Calculated properties

When C₆H₆* → cyclo[CCHCHCHCHCH]* + H* on the Mo(111) surface is calculated with optB88-vdW//rev-vdW-DF2 (remark: not checked against measurements), the surface reaction energy ΔE, each adsorbate in its own cell is 0.16 eV.
We ran r2SCAN+rVV10 on the etch step (*O)2SiF2 + ClF3(g) → (*O)SiF3 + *OClF2 (ClF3 breaking the Si-O back bond; once the site has reacted with 1 HF) on (101) surface of α-cristobalite SiO₂ with 4.9 fluorine atoms per square nanometer (supercell cross-section 1.63 nm²) (remark: not checked against measurements; other bonds change too) and found that its E(product) − E(separated reactants) is -0.37 eV.
When the Langmuir–Hinshelwood step cyclo[CCCH₂CH₂CCHCH₂CH](a) + O(a) → cyclo[CCCH₂CH₂CCCH₂CH](a) + OH(a) over Ru(0001) is calculated with rev-vdW-DF2 (remark: not checked against measurements), the surface reaction energy ΔE, each adsorbate in its own cell is 0.35 eV.
We ran optB88-vdW//rev-vdW-DF2 on the surface reaction CH₃CH(CH₂)OH_ads → CH₃C(CH₂)OH_ads + H_ads on single-crystal Ir(111) (remark: not checked against measurements) and found that its surface reaction energy ΔE, each adsorbate in its own cell is -0.22 eV.
We ran HSE06-D3(BJ)//r2SCAN+rVV10 on the reaction [C5H7O2]* + Hf(NMe2)4 → NMe2* + [C5H7O2]Hf(NMe2)3* (Hf(NMe2)4 = tetrakis(dimethylamido)hafnium) at a full inhibitor layer of acetylacetone (enol) (bound by Hacac + OH* → C5H7O2* + H2O; 3.3 per nm²), less one molecule per cell, on a-HfO₂ with an OH site density of 6.7 sites/nm² (simulation cell cross-section 1.19 nm²) (remark: not checked against measurements; one patch of a glass that a learned potential made; other bonds change too) and found that its reaction energy to the adsorbed products, relative to the separated reactants is -0.20 eV.
When the reaction Hf-O + H2O → Hf-OH + H-O of one molecule with one Hf-O bond in amorphous HfAl2O5 (mean over 3 typical bonds) is calculated with rev-vdW-DF2 on r2SCAN+rVV10 geometries (remark: the same calculation in r2SCAN+rVV10 missed its lab check on reaction energies; a learned potential made the glass; the search is unsure in glasses with a metal; many such bonds gave no path; at some sites the attacked bond doesn't fully break), the ΔrE relative to the infinitely separated molecule and glass, negative if exoergic is 0.20 eV.
When the surface reaction CH₂CO_ads → CH₂C_ads + O_ads on single-crystal Ni(111) is calculated with optB88-vdW//rev-vdW-DF2 (remark: not checked against measurements), the surface reaction energy ΔE, each adsorbate in its own cell is -0.53 eV.
When the reaction NH* → H* + N* on Si-terminated C54-TiSi2(111) is calculated with RPBE//rev-vdW-DF2 (remark: not checked against measurements), the surface reaction energy ΔE, each adsorbate in its own cell is -0.04 eV.
When the reaction [C6H6N]* + MoOF4 → F* + [C6H6N]MoOF3* at a full inhibitor layer of aniline (bound by aniline → C6H6N* + ½ H2; 4.5 per nm²) on bare TiN(100) (1.78 nm² cell) is calculated with rev-vdW-DF2//r2SCAN+rVV10 (remark: not checked against measurements; in the adsorbed product the ligand only bridges to the surface; other bonds change too), the reaction energy to the adsorbed products, relative to the separated reactants is -1.41 eV.
When the formation of HBr* and Al* from AlBr* and H* on the Al-terminated Al₃Ti (110) facet is calculated with rev-vdW-DF2 (remark: this method puts whole depositions too far uphill), the surface reaction energy ΔE, each adsorbate in its own cell is 1.62 eV.
When SiH₂Br_ads → SiH₂_ads + Br_ads on silicon-terminated tetragonal MoSi₂(112) is calculated with optB88-vdW//rev-vdW-DF2 (remark: not checked against measurements), the surface reaction energy ΔE, each adsorbate in its own cell is -0.41 eV.
When SiCl(a) + H(a) → HCl(a) + Si(a) on Rh(111) is calculated with optB88-vdW//rev-vdW-DF2 (remark: not checked against measurements), the surface reaction energy ΔE, each adsorbate in its own cell is 1.54 eV.